DFT results

crystal, system, method, remark, "log10 of the rate of crossing the barrier in s⁻¹ (from the gas at 1 Torr, per free site, 150 °C)", "log10 of the rate of crossing the barrier in s⁻¹ (from the gas at 1 Torr, per free site, 250 °C)", "log10 of the rate of crossing the barrier in s⁻¹ (from the gas at 1 Torr, per free site, 350 °C)", "log10 of the rate constant of crossing the barrier in s⁻¹ (from the adsorbed state, 150 °C)", "log10 of the rate constant of crossing the barrier in s⁻¹ (from the adsorbed state, 250 °C)", "log10 of the rate constant of crossing the barrier in s⁻¹ (from the adsorbed state, 350 °C)"
β-ZrF4(100) with one added ZrF4 unit, "ligand transfer F* + B(CH3)3 → CH3* + BF(CH3)2, which hands CH3 to the added Zr atom (originally bonded to 6 F), 1.54 nm² cell", transition-state theory on HSE06-D3(BJ)//r²SCAN+rVV10, r2SCAN+rVV10 missed its lab check on barriers; a lower path may exist; the products lie above the transition state, -5.1, -4.3, -3.7, 3.8, 5.2, 6.1